First-principles data

Compound  Space group  Theory  Computed electronic band gap [eV]
K₂NaAgSe₂  No. 72  HSE  2.18
Ca₂NiAl₃  No. 194  r²SCAN  0.00
PdHBr₄  No. 15  HSE  0.25
Rb₂TlVSe₄  No. 121  r²SCAN+rVV10  1.57
Bi2CrS4  C2/m  HSE  0.77
BaLaCuS₃  No. 62  HSE  2.19
LiLa₄RhO₈  No. 65  r²SCAN  0.52
TlCm₃O₆  No. 36  HSE  1.85
Ni(NH2SO3)2·4H2O  P-1  HSE  5.90
(NH₄)₂CrO₄  No. 12  HSE  4.36
RbAmPS₄  No. 11  HSE  1.41
ZnIBr₂  No. 1  HSE  2.88
RaCaSi  No. 129  HSE  0.49
La4As2SeS  Imma  r²SCAN+rVV10  0.00
KSrHgSb  No. 216  HSE  1.37
Na₆MgO₄  No. 186  HSE  3.75
Cu2Te2O5Br2  P-4  HSE  2.81
SrRhF6  Fm-3m  r²SCAN  0.50
CsMoP₂O₇  No. 14  HSE  4.11
NaCuIn2Se4  I-4  HSE  1.35
C₈H₂₂CeCl₃O₃  No. 2  HSE  4.65
Cu₂PdO₄  No. 2  HSE  1.18
Sc3Ga4  I4/mmm  r²SCAN  0.00
Y₃InS  No. 62  r²SCAN+rVV10  0.00